compound & case & method & remark & zero-point vibrational energy (ZPVE) correction to the barrier height from the adsorbed state [eV] & zero-point vibrational energy (ZPVE) contribution to the transition state energy relative to isolated reactants [eV] & ZPE correction to E$_{ads}$ (before reaction) [eV] & vibrational zero-point correction to the product energy with respect to the infinitely separated reactants [eV] \\
\hline
α-cristobalite SiO$_{2}$(101) surface with 4.9 NH$_{2}$ groups per nm² & etch step (*O)3Si(NH2) + H2O(g) → (*O)2Si(NH2)(OH) + *OH (H2O breaking the Si-O back bond), 1.63 nm² cell & r2SCAN+rVV10 & the surface is metastable, as it has a lower form & -0.09 & 0.00 & 0.08 & 0.10 \\